compound	space group	theory	remark	result
Sr3Au2P4	C2/m	r2SCAN	elastically unstable	elastic constant (C11) 115 GPa; elastic constant (C12) 37.9 GPa; elastic constant (C13) 44.3 GPa; elastic constant (C22) 111 GPa; elastic constant (C23) 38.7 GPa; elastic constant (C33) 118 GPa
Ag2ZnF4	Pbam	r2SCAN	-	elastic constant (C44) 18.0 GPa; elastic constant (C55) 14.1 GPa; elastic constant (C66) 19.5 GPa